DFT results

At the HSE06 hybrid DFT level, neutral antisite sulfur on the phosphorus sublattice in PSSb2Sc4 in P2/m, monoclinic (calculated in a cell of 32 atoms) shows an average DOS within approximately ±0.4 eV of the Fermi level of 0.302 states/eV per atom.
At the HSE06 hybrid DFT level, tungsten at the zirconium position in Ir2PdZr in P4/mmm, tetragonal (1/8 substitution) shows an average DOS within approximately ±0.4 eV of the Fermi level of 0.493 states/eV per atom.
According to DFT (PBEsol), Pd substituting for Ag (site 1 of 3) in Sr2Ag4SnGe3 in C222 (1 in 12) has an average DOS within approximately ±0.4 eV of the Fermi level of 0.422 states/eV per atom.
At the r2SCAN+rVV10 level, phosphorus at the arsenic position (site 1 of 2) in As3In4N in Amm2, orthorhombic (1/12 substitution) shows an average DOS within approximately ±0.4 eV of the Fermi level of 0.148 states/eV per atom.
According to DFT (PBEsol), a neutral tantalum vacancy defect in AlNi9Ta2 in P4/mmm, tetragonal (calculated in a cell of 48 atoms) has an average DOS within approximately ±0.4 eV of the Fermi level of 0.370 states/eV per atom.
According to HSE06 hybrid DFT, sulfur at the carbon position (next to 4 Mo and 2 W) in ordered W0.5Mo0.5C in Imm2, orthorhombic (1/16 substitution) has an average DOS within approximately ±0.4 eV of the Fermi level of 0.117 states/eV per atom.
At the r2SCAN meta-GGA level, Ga substituting for Zn (site 3 of 3) in Sr5Zn6 in C2/m (1 in 18) shows an average DOS within approximately ±0.4 eV of the Fermi level of 0.781 states/eV per atom.
According to BEEF-vdW, a neutral selenium vacancy defect (site 1 of 3) in Pt3S2Se3Te in P3m1, trigonal (calculated in a cell of 36 atoms) has an average DOS within approximately ±0.4 eV of the Fermi level of 0.273 states/eV per atom.
At the r2SCAN+rVV10 level, lead at the tantalum position in TaW7 in P4/mmm, tetragonal (1/4 substitution) shows an average DOS within approximately ±0.4 eV of the Fermi level of 0.378 states/eV per atom.
At the DFT-LDA level, a neutral native titanium interstitial in Mo3Te8Ti in P-6m2, hexagonal (calculated in a cell of 36 atoms) shows an average DOS within approximately ±0.4 eV of the Fermi level of 0.347 states/eV per atom.
According to HSE12s, cobalt at the silicon position in Si3Y5 in P63/mcm, hexagonal (1/12 substitution) has an average DOS within approximately ±0.4 eV of the Fermi level of 0.517 states/eV per atom.
At the HSE06 hybrid DFT level, indium at the lead position in OPb2Ti6 in P-3m1, trigonal (1/6 substitution) shows an average DOS within approximately ±0.4 eV of the Fermi level of 0.609 states/eV per atom.
According to r2SCAN meta-GGA, B4Ta3W3 in C2, monoclinic has an average DOS within approximately ±0.4 eV of the Fermi level of 0.302 states/eV per atom.
At the OFR2 level, neutral antisite germanium on the selenium sublattice (site 5 of 5) in ordered Sn0.6Ge0.4Se2 in P-3m1, trigonal (calculated in a cell of 45 atoms) shows an average DOS within approximately ±0.4 eV of the Fermi level of 0.283 states/eV per atom.
According to DFT (PBEsol), antiperovskite Ca3NTl has an average DOS within approximately ±0.4 eV of the Fermi level of 0.688 states/eV per atom.
According to DFT (PBEsol), As3Sc10Se3 in P31m, trigonal has an average DOS within approximately ±0.4 eV of the Fermi level of 0.695 states/eV per atom.
According to v2-sregTM, Sn4Si4C5Ge3 in P1 (remark: doubtful) has an average DOS within approximately ±0.4 eV of the Fermi level of 0.104 states/eV per atom.
At the r2SCAN meta-GGA level, lead at the gallium position in C2GaHf4Se in P-6m2, hexagonal (1/4 substitution) shows an average DOS within approximately ±0.4 eV of the Fermi level of 0.227 states/eV per atom.
According to DFT (PBEsol), vanadium at the chromium position in C11b AlCr2 (1/18 substitution) has an average DOS within approximately ±0.4 eV of the Fermi level of 0.779 states/eV per atom.
At the r2SCAN meta-GGA level, ordered Hf0.2Zr0.8N in I4/mmm, tetragonal shows an average DOS within approximately ±0.4 eV of the Fermi level of 0.312 states/eV per atom.
At the r2SCAN meta-GGA level, Ga4AlAsSb4 in Cm shows an average DOS within approximately ±0.4 eV of the Fermi level of 0.043 states/eV per atom.
According to HSE06 hybrid DFT, a neutral rhodium vacancy defect in cubic CuO4Rh2 (calculated in a cell of 28 atoms) has an average DOS within approximately ±0.4 eV of the Fermi level of 0.121 states/eV per atom, a spin polarisation near the Fermi level of -84.86 %, a net spin magnetic moment per cell of 7 μ_B and a largest local magnetic moment (spin contribution) of 0.731 μ_B.
At the DFT-LDA level, Ir3MoO8 in R-3, rhombohedral shows an average DOS within approximately ±0.4 eV of the Fermi level of 0.387 states/eV per atom.
According to DFT (PBEsol), nitrogen at the oxygen position in NiO2Te in R-3m, rhombohedral (1/16 substitution) has an average DOS within approximately ±0.4 eV of the Fermi level of 0.502 states/eV per atom, a spin polarisation near the Fermi level of -3.81 % and a largest local magnetic moment (spin contribution) of 1.334 μ_B.
According to HISS, Hf2Se3TaTe3 in P1, triclinic has an average DOS within approximately ±0.4 eV of the Fermi level of 0.288 states/eV per atom.
According to DFT (PBEsol), AlCa3O in Pm-3m, cubic has an average DOS within approximately ±0.4 eV of the Fermi level of 0.572 states/eV per atom.
According to MS-B86bl, GaRu3 in P63/mmc, hexagonal (remark: doubtful: the average over energy may be far from the value at the Fermi level itself, and can even change the other way) has an average DOS within approximately ±0.4 eV of the Fermi level of 1.286 states/eV per atom.
According to AM05, niobium at the molybdenum position (site 3 of 3) in Mo6W in I4/mmm, tetragonal (doped with 16.7% niobium) has an average DOS within approximately ±0.4 eV of the Fermi level of 0.541 states/eV per atom.
According to HSEsol, In2MgZr9 in P4/mmm, tetragonal has an average DOS within approximately ±0.4 eV of the Fermi level of 0.748 states/eV per atom.
According to HSE03, a neutral native zirconium interstitial in Ge2TaV2Zr in P4mm, tetragonal (calculated in a cell of 24 atoms) has an average DOS within approximately ±0.4 eV of the Fermi level of 0.440 states/eV per atom.
According to r2SCAN meta-GGA, neutral antisite zinc on the cobalt sublattice (site 1 of 2) in Co2YZn in R3m, rhombohedral (calculated in a cell of 32 atoms) has an average DOS within approximately ±0.4 eV of the Fermi level of 0.514 states/eV per atom, a spin polarisation near the Fermi level of -0.12 %, a net spin magnetic moment per cell of 20.66 μ_B and a largest local magnetic moment (spin contribution) of 1.764 μ_B.
At the r2SCAN meta-GGA level, germanium at the silicon position (8-fold site) in Nb5Si4 in P63/mcm, hexagonal (1/16 substitution) shows an average DOS within approximately ±0.4 eV of the Fermi level of 0.507 states/eV per atom.